First-principles data

[r2SCAN+rVV10] YPSe3S (space group P-1, #2), 600 K: median phonon mean free path for heat conduction = 14 nm, median group speed of heat-conducting phonon modes = 1.7 km s⁻¹, median τ of heat-carrying phonons = 6.8 ps
[r2SCAN meta-GGA] ScAuGe (space group F-43m, #216), 300 K: median phonon mean free path for heat conduction = 210 nm, median group speed of heat-conducting phonon modes = 2.2 km s⁻¹, median τ of heat-carrying phonons = 100 ps
[r2SCAN meta-GGA] Ba3(PO4)2 (space group R-3m, #166), 600 K: median phonon mean free path for heat conduction = 4.8 nm, median group speed of heat-conducting phonon modes = 2.4 km s⁻¹, median τ of heat-carrying phonons = 2.4 ps
[r2SCAN meta-GGA] ScCoAl5 (space group P4/mmm), at 600 K: median phonon mean free path for heat conduction = 13 nm, median group speed of heat-conducting phonon modes = 4.2 km s⁻¹, median τ of heat-carrying phonons = 3.1 ps